DFT results

Q: What does PBE0-D3(BJ) on r²SCAN+rVV10 geometries give for the reaction Si-O + CH3OH → Si-OCH3 + H-O of one molecule with one Si-O bond in SiO2 glass (at one 1.62 Å bond picked as typical, with the attacked Si bonded to 4 O, and the leaving O to 2 Si at an angle of 142° to the bond) (remark: not checked against measurements; a learned potential made the glass)?
A: The ΔE(free molecule + empty glass → pre-reaction complex) is -0.46 eV.

Task: estimate the RPBE on rescaled r²SCAN geometries result for RuSi (Pm-3m, No. 221).
Answer: bulk density of states at the Fermi energy 0.135 states/(eV atom)

Q: What does ωB97X-D3(BJ) give for gaseous HfCl(NMe2)3 (name: chlorotris(dimethylamido)hafnium)?
A: The d(Hf–Cl) is 2.407 Å, the centre-to-ligand Hf–N distance is 2.020 Å, the θ(Cl–Hf–N) is 111 ° and the ∠N–Hf–N is 108 °.

Task: estimate the LAK + Boltzmann transport with a constant relaxation time result for LaIr2Ge2 (P4/nmm, No. 129) (r2SCAN structure) (remark: the same calculation in r2SCAN missed its lab check on Hall coefficients for a constant mean free path; a component's sign depends on the scattering that is assumed; so anisotropic that a polycrystal's value can lie far from the mean).
Answer: ordinary Hall coefficient for B ∥ a and ωcτ ≪ 1 at 295 K (RH < 0 for electrons) 5.99 ×10⁻¹⁰ m³/C, ordinary weak-field Hall coefficient at 295 K with the field along the c axis (negative for electron-like carriers) -0.169 ×10⁻¹⁰ m³/C and ordinary RH at 295 K (low-field limit, directional average, negative if electron-like) 3.94 ×10⁻¹⁰ m³/C